Computed values

r²SCAN predicts that Nb$_{3}$Ta$_{6}$Te$_{2}$S$_{3}$ (space group P2$_{1}$/m, No. 11) has a plasma frequency of 1.89 eV, a rms Fermi velocity of 2.41 ×10⁵ m/s, a resistivity times mean free path of 36.0 ×10⁻¹⁶ Ω m², a lowest plasma frequency of 1.51 eV, a highest plasma frequency of 2.23 eV and a resistivity times mean free path along best axis of 26.0 ×10⁻¹⁶ Ω m².
r²SCAN+U gives NiCa$_{2}$TeO$_{6}$ (space group P2$_{1}$/c, No. 14) a nearest neighbours (Te–O) of 1.93 Å, a nearest neighbours (Ni–O) of 2.07 Å and a nearest neighbours (Ca–O) of 2.32 Å.
r²SCAN gives PdRh$_{2}$Fe (space group R$\bar{3}$m, No. 166) an interband ε2 (0.5 eV) of 147, an interband ε2 (0.75 eV) of 83, an interband ε2 (1 eV) of 50, an interband ε2 (1.25 eV) of 42, an interband ε2 (1.5 eV) of 40 and an interband ε2 (2 eV) of 25.
r²SCAN+U+rVV10 predicts that Mn$_{2}$CdBr$_{6}$ (space group P$\bar{3}$1m, No. 162) has an elastic constant (C11) of 57.5 GPa, an elastic constant (C12) of 19.9 GPa, an elastic constant (C13) of 9.5 GPa, an elastic constant (C33) of 24.4 GPa, an elastic constant (C44) of 6.0 GPa and an elastic constant (C15) of 1.7 GPa.
r²SCAN+rVV10 shifted to the HSE06 gap gives Ruddlesden-Popper Zr$_{2}$Ba$_{3}$S$_{7}$ (space group I4/mmm, No. 139) a theoretical onset above band gap of 0.40 eV, an onset of direct absorption at 10 per μm of 2.49 eV, a direct absorption at 589 nm of 0.82 per μm and an efficiency of an ideal solar cell 0.5 μm thick by direct absorption of 17.4 %.
r²SCAN predicts that Na$_{3}$Ca$_{4}$P$_{3}$O$_{15}$Te (space group P6$_{3}$, No. 173) has a formation energy of -2.7 eV/atom.
HSE gives V$_{2}$In$_{2}$O$_{7}$ (space group Fd$\bar{3}$m, No. 227) a sizes of the largest moments within atomic spheres (V) of 0.81 μB.
r²SCAN+rVV10 predicts that GaNaK$_{2}$Sb$_{2}$ (space group Ibam, No. 72) has a field gradient Vzz (Sb) of -23.6 ×10²¹ V/m², a field gradient's asymmetry (Sb) of 0.28, a quadrupole coupling size (Sb) of 310 MHz and a highest NQR line (Sb) of 91.5 MHz.